Task: estimate the r²SCAN result for Ga3NAs2 in No. 156 (-1.2% (10-10) biaxial strain).
Answer: mean atomic volume 18.6 Å³ per atom